formula, expt., theory, remark, electron barrier [eV], hole barrier [eV]
Au on Si(001), "Au on Si: Schottky barrier for electrons = 0.8 eV (300 K, chemically prepared surface, C-V), Schottky barrier for holes = 0.34 eV (p-type Si)", r²SCAN with HSE06 band edges, this method failed a lab check: a barrier's change between two contacts on one III–V crystal; this method failed a lab check: a barrier's change between two nitrides or other such compounds on Si or Ge, 0.73, 0.39
Hf3Si2 on ZnTe(110), -, r²SCAN with HSE06 band edges, this method failed a lab check: a barrier's change between two contacts on one III–V crystal; this method failed a lab check: a barrier's change between two nitrides or other such compounds on Si or Ge, 0.90, 1.06
"Si(110) contacted by RhSi, with segregated Ti", -, r²SCAN with HSE06 band edges, this method failed its lab check, 0.49, 0.63
1L MoS₂/ZrTe₂ interface, -, r²SCAN+rVV10 with HSE06 band edges, "this method failed a lab check: a barrier's change between two contacts, against spectra", 0.816, 1.262
4H-SiC(0001) contacted by Ba, -, r²SCAN with HSE06 band edges, this method failed its lab check, 1.09, 2.05
3C-SiC(100) contacted by HfRh, -, r²SCAN with HSE06 band edges, this method failed its lab check, 0.50, 1.72
SiGe(100) contacted by PdSn, -, r²SCAN with HSE06 band edges, this method failed its lab check, 0.76, 0.28
InGaAs₂(110) contacted by Pd₂B, -, r²SCAN with HSE06 band edges, this method failed its lab check, -0.01, 0.53
1L SnSe/Cu(100) interface, -, r²SCAN+rVV10 with HSE06 band edges, "this method failed a lab check: a barrier's change between two contacts, against spectra", 0.561, 0.984
SiGe(100) contacted by Nb₃Au, -, r²SCAN with HSE06 band edges, this method failed its lab check, 0.49, 0.54
4H-SiC(000-1) contacted by Sc₃Si₅, -, r²SCAN with HSE06 band edges, this method failed its lab check, 0.73, 2.41
CoSi₂(110) on cubic LaAlO₃(110), -, r²SCAN+rVV10 with HSE06 band edges, this method failed a lab check: a barrier's change between two metals on one substrate, 0.79, 4.08
P4/mmm TiAl(101) on Pnma ScAlO3(100), -, r²SCAN+rVV10 with HSE06 band edges, this method failed a lab check: a barrier's change between two metals on one substrate, 1.96, 4.58
GaAs(100) contacted by AuAl₂, -, r²SCAN with HSE06 band edges, this method failed a lab check: a barrier's change between two contacts on one III–V crystal; this method failed a lab check: a barrier's change between two nitrides or other such compounds on Si or Ge, 0.77, 0.46
AlSb(001) contacted by ErSi, -, r²SCAN with HSE06 band edges, this method failed a lab check: a barrier's change between two contacts on one III–V crystal; this method failed a lab check: a barrier's change between two nitrides or other such compounds on Si or Ge; 4f levels left out, 0.92, 0.65
AlP(001) contacted by K, -, r²SCAN with HSE06 band edges, this method failed a lab check: a barrier's change between two contacts on one III–V crystal; this method failed a lab check: a barrier's change between two nitrides or other such compounds on Si or Ge, 0.25, 2.01